DFT results

Crystal  Space group  System  Theory  Remark  Ionisation energy [eV]
Sr$_3$Sn$_2$Se$_7$  #14  (100) face  r2SCAN+rVV10  -  5.59
scheelite-type barium tungstate  -  (001) face  r²SCAN  -  7.20
AgPN2  I-42d  (100) surface  r²SCAN  -  5.48
KMgAs  #129  (001) face  r2SCAN+rVV10  -  2.13
PrAsO$_4$ (praseodymium(III) arsenate)  #88  (001) face  r²SCAN  4f levels left out  7.29
Ca3Ga3Ge2TaO14  P321  (10-10) surface  r²SCAN  -  6.89
HoHCl$_2$  #194  (0001) face  r2SCAN+rVV10  4f levels left out  7.54
SrZnOSe  #186  (10$\bar{1}$0) face  r²SCAN  -  5.08
TbBiO$_2$Cl$_2$  #129  (001) face  r2SCAN+rVV10  4f levels left out  7.78
CaPdTeO6  P-31c  (0001) surface  r²SCAN  -  4.85
beta-NaFeO2-type LISe  -  (010) face  r2SCAN+rVV10  -  6.24
SrV$_2$O$_6$ (strontium metavanadate)  #62  (001) face  r²SCAN  -  7.15
LaVO$_4$ (lanthanum vanadate)  #88  (001) face  r²SCAN  -  7.06
CaYO(BO$_3$)  #62  (210) face  r²SCAN  -  5.68
AlVO3  R-3  (-111) surface  r2SCAN+U+rVV10  -  4.81
Ba3SiS5  Pnma  (011) surface  r2SCAN+rVV10  -  4.23